First-principles data

Compound & Space group & Case & Method & Remark & Result \\
\hline
amorphous InGaZnO$_{4}$ generated with a cooling rate of 270 K/ps & - & O atom (of a hydroxyl; neighbours Ga at 1.91 Å (which has 3 O), In at 2.31 Å (6 O), In at 2.44 Å (5 O); H at 1.016 Å; 1.02 Å from the defect) at interstitial H (charge -1; as a hydroxyl; nearest metals Ga at 2.3 Å, Ga at 2.6 Å, In at 2.9 Å, Ga at 2.9 Å and Zn at 3.0 Å) & LAK ΔSCF on r²SCAN geometries & a learned potential made the glass; metals trap two of the electrons, and in HSE06 such forms are almost never as stable as charge +1; includes a lasting rearrangement of the glass; without the cell's charged background, about 0.2 eV higher per unit of positive charge & core-level O 1s binding-energy shift (relative to its element's mean in the defect-free film) 1.12 eV \\
amorphous indium-zinc oxide (2:1 In:Zn) & - & O atom (of a hydroxyl; neighbours In at 2.16 Å (which has 6 O), In at 2.30 Å (6 O); H at 0.984 Å; 0.98 Å from the defect) at interstitial H (charge -1; as a hydroxyl; nearest metals Zn at 2.2 Å, In at 2.6 Å, Zn at 2.9 Å, In at 3.1 Å and In at 3.1 Å) & r²SCAN ΔSCF & a learned potential made the glass; the structure isn't a minimum in HSE06; it may ionize in a larger cell; metals trap two of the electrons, and in HSE06 such forms are almost never as stable as charge +1; includes a lasting rearrangement of the glass; without the cell's charged background, about 0.2 eV higher per unit of positive charge & core-level O 1s binding-energy shift (relative to its element's mean in the defect-free film) 1.18 eV \\
amorphous indium-gallium oxide (1:5 In:Ga) & - & O atom (of a hydroxyl; neighbours Ga at 1.90 Å (which has 4 O), Ga at 1.93 Å (5 O); H at 0.997 Å; 1.0 Å from the defect) at an O vacancy holding two H (charge +2; as one H on metal and a hydroxyl; the missing O was bonded to 1 In and 3 Ga; nearest metals Ga at 1.9 Å, Ga at 2.2 Å, Ga at 2.3 Å, In at 2.5 Å and Ga at 3.6 Å) & HSE06 ΔSCF on r²SCAN geometries & a learned potential made the glass; without the cell's charged background, about 0.2 eV higher per unit of positive charge & core-level O 1s binding-energy shift (relative to its element's mean in the defect-free film) 1.95 eV \\
(0001) surface of α-quartz (SiO$_{2}$) with 9.7 geminal silanol groups per nm² & - & O atom (in CH2O; bonded to C, and to Si of the surface; accepting an H bond from O) of reacted HCHO (turned into CH3O2 (with OH from the slab, on Si)), coverage 0.70 per nm² & PBEsol ΔSCF on r²SCAN+rVV10 geometries & not checked against measurements; other products may be lower & core-level O 1s binding-energy shift (relative to O bonded to C in gaseous HCHO) -1.30 eV \\
amorphous In-Ga-Zn oxide (In:Ga:Zn = 1:2:1) & - & O atom (neighbours Ga at 1.85 Å (which has 4 O), Ga at 1.87 Å (4 O), In at 2.14 Å (5 O)), defect-free, quenched sample 1 & HSE06 ΔSCF on r²SCAN geometries & not checked against measurements; a learned potential made the glass & core-level O 1s binding-energy shift (relative to its element's mean in the defect-free film) 0.68 eV \\
amorphous Al$_{2}$O$_{3}$ bearing 7.2 fluorine atoms per square nanometer & - & O atom (bonded to H and C; donating an H bond to F) of intact adsorbed acetylacetone (enol), coverage 0.90 per nm² & r²SCAN ΔSCF on r²SCAN+rVV10 geometries & not checked against measurements; one small patch, and a learned potential made the glass; the surface is metastable, as it has a lower form & core-level O 1s binding-energy shift (relative to O bonded to H and C in gaseous Hacac) 1.13 eV; initial-state part of the O 1s shift (relative to O bonded to H and C in gaseous Hacac) 1.91 eV; final-state (screening) part of the O 1s shift (relative to O bonded to H and C in gaseous Hacac) -0.78 eV \\
amorphous 2:1:2 indium-gallium-zinc oxide & - & O atom (neighbours Ga at 1.82 Å (which has 4 O), Zn at 1.88 Å (4 O), In at 2.13 Å (6 O)), defect-free, quenched sample 2 & LAK ΔSCF on r²SCAN geometries & not checked against measurements; a learned potential made the glass & core-level O 1s binding-energy shift (relative to its element's mean in the defect-free film) 0.34 eV \\
metal-insulator-metal stack of monoclinic (010) HfO$_{2}$ with (001) TiN electrodes and an additional oxygen dose of 3.7 × 10¹⁴ atoms/cm² & - & O atom (bonded to 3 Hf at 2.00 to 2.13 Å; 2.8 Å from the defect's centre; 4.2 Å into the monoclinic HfO2(010) from the electrode's outer plane) at F on O's site (2.0 Å into the monoclinic HfO2(010) from the electrode's outer plane) in a stack & LAK ΔSCF on r²SCAN geometries & atoms' shifts narrowly missed their lab check; one small model of the interface & core-level O 1s binding-energy shift (relative to the same atom without the defect) 0.20 eV \\
beta-Ga$_{2}$O$_{3}$ & - & Ge$_{Ga}$-O$_{i}$ pair, charge +1, on the Ga site with 6 O at 1.94 to 2.08 Å and the O site with 3 Ga at 1.84 to 1.94 Å, atom: O with 1 O at 1.43 Å and 1 Ge at 1.85 Å, part of the defect & PBEsol ΔSCF on r²SCAN geometries & such values missed their lab check & core-level O 1s binding-energy shift (relative to the mean over O's sites in the perfect crystal) 1.88 eV \\
amorphous 1:3:2 indium-gallium-zinc oxide & - & O atom (neighbours Zn at 1.85 Å (which has 4 O), Ga at 1.85 Å (4 O), Ga at 1.88 Å (4 O)), defect-free, quenched sample 4 & r²SCAN ΔSCF & not checked against measurements; a learned potential made the glass & core-level O 1s binding-energy shift (relative to its element's mean in the defect-free film) 0.75 eV \\
SiO2 on Si(111) & - & O atom (bonded to 2 Si at 1.61 to 1.65 Å with an angle of 152°; 4.2 Å from the defect's centre; 0.9 Å into the amorphous SiO2 from the interface) at interstitial H (charge -1; 0.6 Å into the amorphous SiO2 from the interface) in a stack & r²SCAN ΔSCF on HSE06 geometries & atoms' shifts narrowly missed their lab check; one small model of the interface; a lower structure may be missing & core-level O 1s binding-energy shift (relative to the mean line inside the amorphous SiO2 without the defect) -1.36 eV \\
amorphous In-Ga oxide (In:Ga = 1:1) & - & O atom (neighbours Ga at 1.99 Å (which has 4 O), In at 2.06 Å (5 O), In at 2.18 Å (6 O), In at 2.22 Å (7 O); 2.48 Å from the defect) at interstitial H (charge -1; as H on metal; nearest metals Ga at 1.7 Å, In at 2.0 Å, In at 2.7 Å, Ga at 3.0 Å and In at 3.6 Å) & HSE06 ΔSCF on r²SCAN geometries & not checked against measurements; a learned potential made the glass; usually not the lowest form at this charge; without the cell's charged background, about 0.2 eV higher per unit of positive charge & core-level O 1s binding-energy shift (relative to its element's mean in the defect-free film) -0.26 eV \\
hexagonal La$_{2}$O$_{3}$ & - & H$_{i}$-O$_{i}$ pair, charge -1, on the O site with 6 La at 2.73 Å, atom: O with 1 H at 1.19 Å, 3 La at 2.28 to 2.36 Å and 2 O at 2.33 to 2.55 Å, part of the defect & HSE06 ΔSCF on r²SCAN geometries & such values missed their lab check & core-level O 1s binding-energy shift (relative to the mean over O's sites in the perfect crystal) 0.10 eV \\
bare Pnma-NiSi(010) (shortest cell edge along b) & - & O atom (bonded to Ru, and to Si of the surface; one of 3 alike) of intact adsorbed RuO4, coverage 0.89 per nm² & PBEsol ΔSCF on r²SCAN+rVV10 geometries & not checked against measurements; the thin slab distorts; the surface is metastable, as it has a lower form; partly dissociated, with a bond stretched by over 18%; at best metastable, as a reacted form is lower & core-level O 1s binding-energy shift (relative to O bonded to Ru in gaseous RuO4, after adding the adsorbate-free surface's work function) -5.13 eV \\
bare Pt(111) slab & - & O atom (in MoO2; bonded to Mo; one of 2 alike) of the adsorbed product of the step MoO2Cl* → MoO2* + Cl* (earlier: MoO2Cl2 dissociates at its bond to Cl), coverage 0.94 per nm² & PBEsol ΔSCF on r²SCAN+rVV10 geometries & not checked against measurements; the program warned about the relaxation's electronic state; the product may have lower forms & core-level O 1s binding-energy shift (relative to O bonded to Mo in gaseous MoO2Cl2, after adding the adsorbate-free surface's work function) -3.39 eV \\
single-layer WS$_{2}$ with an amorphous HfO$_{2}$ overlayer & - & O atom (bonded to 3 Hf at 2.00 to 2.11 Å; 3.8 Å from the defect's centre; 4.4 Å into the amorphous HfO2 from the interface) at an O dangling bond (backed by three Hf) (charge -1; 2.0 Å into the amorphous HfO2 from the interface) in a stack & r²SCAN ΔSCF on HSE06+D3(BJ) geometries & atoms' shifts narrowly missed their lab check; one small model of the interface & core-level O 1s binding-energy shift (relative to the mean line inside the amorphous HfO2 without the defect) -0.14 eV \\
amorphous 3:1:1 indium-gallium-zinc oxide & - & O atom (neighbours Ga at 1.82 Å (which has 4 O), Zn at 1.94 Å (4 O), In at 2.13 Å (5 O); 2.5 Å from the defect) at interstitial H (charge -1; as H on metal; nearest metals Zn at 1.7 Å, In at 1.9 Å, Zn at 2.5 Å, Ga at 3.0 Å and In at 3.1 Å) & HSE06 ΔSCF on r²SCAN geometries & not checked against measurements; a learned potential made the glass; usually not the lowest form at this charge; without the cell's charged background, about 0.2 eV higher per unit of positive charge & core-level O 1s binding-energy shift (relative to its element's mean in the defect-free film) -0.23 eV \\
SiO$_{2}$/GaN (polar faces) & - & O atom (bonded to 1 H at 0.97 Å and 2 Si at 1.78 Å; 1.9 Å from the defect's centre; 2.8 Å into the amorphous SiO2 from the interface at the Ga face (0001) of GaN) at a Ga dangling bond (backed by three N) with added H (charge +2; 1.1 Å into the amorphous SiO2 from the interface at the Ga face (0001) of GaN) in a stack & HSE06 ΔSCF & atoms' shifts narrowly missed their lab check; one small model of the interface; the passivant doesn't stay bonded at the defect; a bond of the stack has broken; the defect has rebonded away from its first site & core-level O 1s binding-energy shift (relative to the mean line inside the amorphous SiO2 without the defect) 4.02 eV \\
monoclinic HfO$_{2}$ & P2$_{1}$/c & Al$_{Hf}$-Si$_{Hf}$ pair, charge -1, atom: O with 1 Si at 1.66 Å, 1 Al at 1.99 Å and 1 Hf at 2.15 Å, 1.7 Å from the defect & PBEsol ΔSCF on r²SCAN geometries & such values missed their lab check & core-level O 1s binding-energy shift (relative to the same site in the perfect crystal) 0.62 eV; core-level O 1s binding-energy shift (relative to the mean over O's sites in the perfect crystal) 0.38 eV \\
p(2×2) asymmetric-dimer reconstruction of clean Ge(100) & - & O atom (bonded to 2 Ge of the surface) of reacted N2O (split into N2 (with no bond to the surface) and O (on Ge)), coverage 0.78 per nm² & r²SCAN ΔSCF on r²SCAN+rVV10 geometries & not checked against measurements; other products may be lower & core-level O 1s binding-energy shift (relative to O bonded to N in gaseous N2O) -7.05 eV; initial-state part of the O 1s shift (relative to O bonded to N in gaseous N2O) -2.61 eV; final-state (screening) part of the O 1s shift (relative to O bonded to N in gaseous N2O) -4.44 eV \\
monoclinic-phase (001) HfO$_{2}$ on top of a-SiO$_{2}$ & - & O atom (bonded to 4 Hf at 2.09 to 2.44 Å; 2.7 Å from the defect's centre; 2.5 Å into the monoclinic HfO2 from the interface) at an O vacancy (charge -2; 1.8 Å into the monoclinic HfO2 from the interface) in a stack & r²SCAN ΔSCF on HSE06 geometries & atoms' shifts narrowly missed their lab check; one small model of the interface & core-level O 1s binding-energy shift (relative to the same atom without the defect) -0.39 eV \\
bare Ru(0001) & - & O atom (in C3NiO3; bonded to C; O-C 1.14 Å) of the adsorbed product of the step Ni(CO)4 → Ni(CO)3* + CO*, coverage 0.99 per nm² & RPBE ΔSCF on r²SCAN+rVV10 geometries & not checked against measurements; the product may have lower forms & core-level O 1s binding-energy shift (relative to O bonded to C in gaseous Ni(CO)4, after adding the adsorbate-free surface's work function) -2.91 eV \\
HfZrO$_{4}$ & Pc & C$_{O}$-V$_{O}$ pair, polar orthorhombic phase, Hf and Zr in alternate (001) planes, charge -2, on the O site with 2 Hf at 2.13 to 2.25 Å and 2 Zr at 2.13 to 2.26 Å and the O site with 2 Hf at 2.12 to 2.24 Å and 2 Zr at 2.15 to 2.26 Å, atom: O with 1 Hf at 2.10 Å and 2 Zr at 2.12 Å, 2.9 Å from the defect & PBEsol ΔSCF on r²SCAN geometries & such values missed their lab check & core-level O 1s binding-energy shift (relative to the same site in the perfect crystal) -0.51 eV; core-level O 1s binding-energy shift (relative to the mean over O's sites in the perfect crystal) -0.73 eV \\
(001) silicon with HfO$_{2}$ over an interlayer of SiO$_{2}$ & - & O atom (bonded to 1 Si at 1.71 Å and 3 Hf at 2.27 to 2.33 Å; 2.0 Å into the amorphous HfO2 from the SiO2/HfO2 interface nearest the channel's upper face) in a stack & HSE06 ΔSCF & atoms' shifts narrowly missed their lab check; one small model of the interface; includes this model's interface dipole & core-level O 1s binding-energy shift (relative to the mean line inside the amorphous SiO2 on the channel's upper face) -0.22 eV \\